DFT results

C2/c MgGeO3(010) on Cc BiScO3(010)
functional: r2SCAN+rVV10
shortest nearest-neighbour distance across the interface: 1.76 Å

VNi₃ (001) [I4/mmm] deposited on RuSb₂ (101) [Pnnm]
functional: r2SCAN+rVV10
shortest nearest-neighbour distance across the interface: 2.42 Å
interface dipole potential: 0.16 eV

PaAs₂ (001) [P4/nmm] deposited on SnF₃ (100) [Fm3̄m]
functional: r2SCAN+rVV10
shortest nearest-neighbour distance across the interface: 2.36 Å
interface dipole potential: -0.23 eV

W (111) [Pm3̄n] deposited on Sb₂Te₃ (0001) [R3̄m]
functional: r2SCAN+rVV10
shortest nearest-neighbour distance across the interface: 2.77 Å
interface dipole potential: -0.26 eV

NbAs₂ (201̄) [C2/m] deposited on GeSb₂Te₄ (0001) [R3̄m]
functional: r2SCAN+rVV10
shortest nearest-neighbour distance across the interface: 2.90 Å
interface dipole potential: 0.72 eV

YAg (100) [Pm3̄m] deposited on V₂O₅ (001) [P2₁/m]
functional: r2SCAN+rVV10
shortest nearest-neighbour distance across the interface: 2.25 Å
interface dipole potential: -3.86 eV

RuO₂ (100) [P4₂/mnm] deposited on YScO₃ (100) [Pnma]
functional: r2SCAN+rVV10
shortest nearest-neighbour distance across the interface: 1.90 Å
interface dipole potential: 1.19 eV

Zr₉S₂ (001) [I4₁/amd] deposited on ZrO₂ (100) [Pca2₁]
functional: r2SCAN+rVV10
shortest nearest-neighbour distance across the interface: 2.14 Å
interface dipole potential: -0.73 eV